Task: estimate the PBE+D3(BJ) result for CsCl-type AuMg.
Answer: density of states within about 0.2 eV of the Fermi energy 0.271 states/eV per atom and mean Fermi speed 13.06 10⁵ m/s

Q: What does revPBE give for MgAgAs-type YAuPb?
A: The density of states within about 0.2 eV of the Fermi energy is 0.078 states/eV per atom.

Q: What does DFT (LDA) give for a nanosheet of HfSeTe in P3m1, trigonal (1 monolayer)?
A: The density of states within about 0.2 eV of the Fermi energy is 0.238 states/eV per atom.

Task: estimate the DFT-PBE result for a (010) film of NiGe (about 10 Å thick).
Answer: density of states within about 0.2 eV of the Fermi energy 0.414 states/eV per atom

Task: estimate the DFT-PBEsol result for HfZrN2 in P4/mmm, tetragonal.
Answer: density of states within about 0.2 eV of the Fermi energy 0.305 states/eV per atom, mean Fermi speed 10.18 10⁵ m/s, Hill shear modulus 165.9 GPa, E_Hill 415.9 GPa, C11 494.4 GPa and C12 241.7 GPa

Q: What does DFT (LDA) give for the (110) facet of TaVRu2 in P4/mmm, tetragonal (8.3 Å thin film)?
A: The density of states within about 0.2 eV of the Fermi energy is 1.107 states/eV per atom.

Q: What does DFT-PBE give for Ba2ScCAs in P-6m2, hexagonal (remark: doubtful)?
A: The density of states within about 0.2 eV of the Fermi energy is 0.435 states/eV per atom.

Task: estimate the DFT-PBEsol result for calcium magnesium silicide (CaMgSi) in P-6m2, hexagonal.
Answer: density of states within about 0.2 eV of the Fermi energy 0.487 states/eV per atom and mean Fermi speed 5.847 10⁵ m/s